## Cd₂SSe in P-4m2, #115, periodic 3/3 multilayer
Stillinger-Weber (force field) results
volume: 26 Å³/atom

## LaPtInGa2 in F222
r2SCAN results
density of states within about 0.4 eV of the Fermi level: 0.442 states/eV per atom
highest zone-centre vibration of the computed cell: 238.0 cm⁻¹

## HfSe₃ in P2₁/m, #11, uniaxial strain ∥ [010]: -0.75%
HISS results
calculated smallest direct gap: 1.561 eV

## Hf₃SSe₅ in P31m, #157
PET-OMAD-S+D3(BJ) (machine-learned potential) results
formation energy: -1.4 eV/atom

## AlGa₃N₂P₂ in I4/mmm, #139
PBEsol results
remark: doubtful: the cell and its end members may not have kept one structure
energy of mixing from Ga2PN and Al2PN in the P4/mmm structure: -5.044 meV/atom

## AuHfTi in P4/nmm, #129
HSE06 results
density of states within about 0.2 eV of the Fermi level: 0.578 states/eV per atom

## Ca2AuO2I in R-3m
LDA results
calculated smallest direct gap: 2.693 eV

## CaSeSnTe in Pmm2, #25
r2SCAN results
hole mass (harmonic mean over directions): 0.093 m_e

## AlYZn₂ in R-3m, #166, with the lattice vectors of YPd₂Al
HSEsol results
calculated band gap: 0.0 eV

## Ca3La3Rh3Pd2Pt in C2
r2SCAN results
volume: 23 Å³/atom

## 1T-HfTe2 in P-3m1, at 1 GPa
rev-vdW-DF2 results
remark: without LO-TO splitting
highest zone-center phonon frequency: 184 cm-1

## Mo₂Si₄TiW in Pmm2, #25
LDA results
remark: doubtful: it includes the strain energy of another functional's geometry
formation energy: -0.3 eV/atom